| compound | case | functional | remark | segregation energy from its most stable site in bulk Cu (negative if bound) (most stable site) [eV] |
|---|---|---|---|---|
| C solute at the Σ9 (114)[1-10] STGB in fcc Cu | areal solute density 0.92 atoms/nm² | DFT (r2SCAN) | this method missed its lab check; a lower structure may exist | -0.54 |